Computed values

| crystal | system | theory | remark | result |
|---|---|---|---|---|
| amorphous In-Ga-Zn-O (In:Ga:Zn = 1:3:2) | O vacancy (charge +1; the missing O was bonded to 2 Ga and 1 Zn; nearest metals Ga at 1.8 Å, Ga at 1.9 Å, Zn at 2.7 Å, Ga at 3.5 Å and Zn at 3.6 Å) | HSE06 on r²SCAN geometries | not checked against measurements; a learned potential made the glass; this form is never the stable one in HSE06 | rms EPR linewidth ΔB_rms (whole pattern, In, Ga and H hyperfine structure) 50.4 mT; rms width of the whole ESR spectrum from In, Ga and H hyperfine coupling with the dominant nucleus omitted 33.2 mT; spin PR (fraction of the ~170-atom supercell) 0.043 |
| (2×1)-reconstructed silicon (100) surface with one bromine atom bonded to each dimer atom | one impact of a neutral 15 eV Ar atom, incident along the normal, aimed at a point 0.1 Å from the middle of the widest gap between the top atoms, on a line that passes 1.90 Å from Si 1.2 Å below the top and 0.15 Å from Si 2.5 Å below the top, slab at 0 K | r²SCAN molecular dynamics | the total energy wasn't well conserved; one trajectory, not a mean | kinetic energy of the remaining atoms at the end of the simulation (700 fs) 5.10 eV; ΔPE at the last time step (700 fs) 4.28 eV; energy transferred to the surrounding solid, modelled by damping, over the full 700 fs trajectory 5.85 eV |
| low-cristobalite SiO2(101) carrying 4.9 single silanol (≡Si–OH) sites per nm² | etch step (*O)3Hf(OH) + HF(g) + H2O(g) → (*O)3HfF + H2O(g) + H2O(g) (HF replacing OH, with H2O as the proton's relay; Hf in place of the reacting Si atom), 1.63 nm² cell | rev-vdW-DF2//r²SCAN+rVV10 | not checked against measurements; a lower adsorbed state, with the proton already passed, may exist | E_coads (both molecules before reaction, negative when bound) -1.57 eV |
| gas-phase reaction between YCl3 and atomic H yielding YCl2 and HCl by abstraction | - | CCSD(T)//ωB97X-D3(BJ) | the same calculation in ωB97M-V missed its lab check on transition metals' reaction enthalpies | enthalpy change of the reaction at 298 K 84.8 kJ mol⁻¹ |